First-principles data

We ran ωB97M-V//ωB97X-D3(BJ) on the silyl-transfer reaction Rh(CH₂CHCH₂)₃ + SiH₄ → Rh(CH₂CHCH₂)₂(SiH₃) + CH₃CHCH₂ in the gas phase and found that its Eckart-barrier tunneling enhancement factor at the highest saddle point at 100 °C is 1.4, its Eckart-barrier tunneling enhancement factor at the highest saddle point at 200 °C is 1.3, its Eckart-barrier tunneling enhancement factor at the highest saddle point at 300 °C is 1.2 and its Eckart-barrier tunneling enhancement factor at the highest saddle point at 400 °C is 1.1.